DFT results

Formula & Space group & Functional & Remark & Mixing energy relative to HfTa2Mo3C6 and HfTa2W3C6 in the Pm structure [meV per atom] \\
\hline
HfTa2Mo2WC6 & Pm, #6 & SCAN & doubtful: it includes the strain energy of another functional's geometry & -3.554 \\